Calculated properties

formula & symmetry & system & method & remark & result \\
\hline
cubic trinickel silicide (Ni3Si) & Pm-3m, #221 & - & WC & - & lowest optical phonon frequency at Γ (imaginary shown as negative) 203.7 cm-1 \\
orthorhombic GaAl2N3 & Imm2, #44 & (001) biaxial strain, ε = -1% & DFT (PBEsol) & without LO-TO splitting & highest-frequency Γ mode without LO–TO splitting 725 cm-1 \\
rhombohedral Sn5STe4 & R-3m, #166 & fixed Pb5STe4 cell & DFT-LDA & doubtful: the gap is so narrow that the bands may be crossed or inverted & calculated minimum vertical band gap 0.115 eV \\
monoclinic Ga3Al2As3P2 & Cm, #8 & applied [001]–[010] shear of +1.5% & HSE06 hybrid DFT & without LO-TO splitting & highest-frequency Γ mode without LO–TO splitting 435 cm-1 \\
rhombohedral Pb4CdSe2Te3 & R3m, #160 & - & r2SCAN meta-GGA & - & hole eff. mass (directional harmonic avg.) 0.235 m_0 \\
rhombohedral Y2GeS & R-3m, #166 & - & r2SCAN meta-GGA & - & density of states within about 0.2 eV of the Fermi energy 0.199 states/eV per atom; mean carrier speed at the Fermi energy 4.987 10⁵ m/s \\
monoclinic Ga2SSeTe & Cm, #8 & - & DFT (PBEsol) & - & speed of sound (shear waves, polycrystal) 1.945 km s⁻¹; Debye temperature from elastic constants 217.8 K \\
cubic ScCdNi4 & F-43m, #216 & - & PBEsol+DMFT & - & maximum dynamically screened moment of a d shell in the paramagnetic state 0.108 μ_B; instantaneous d-shell moment (maximum over sites) 0.992 μ_B; mass enhancement factor 1.564 \\